First-principles data

| formula | symmetry | system | functional | result |
|---|---|---|---|---|
| GeSi9 | Cm, no. 8 | boron incorporated on the silicon sublattice (site 6 of 9), dopant: B, 3.7% | DFT (r2SCAN) | lattice constant a 12.68 Å; b 3.822 Å; lattice constant c 9.359 Å; avg. dopant–NN distance (4 neighbors) 2.069 Å; relative variation of the volume per atom -3.050 % |
| TaNb3 | Fm-3m | - | MACE-MPA-0 (machine-learned potential) | maximum zone-centre phonon frequency ω_max of the modelled cell 200.3 cm⁻¹; mixing energy relative to Nb and Ta in the Im-3m structure 0.883 meV/atom |
| Ca2Ge2Se3Te3 | Cm, no. 8 | - | PET-OMAD-S (machine-learned potential) | mean atomic volume 27.6 Å³ per atom |
| Cd3SSe2 | Cm, no. 8 | chlorine incorporated on the sulfur sublattice (site 1 of 2), 1-in-6 replacement | PET-OMat-S (machine-learned potential) | ΔE_sub -0.29 eV |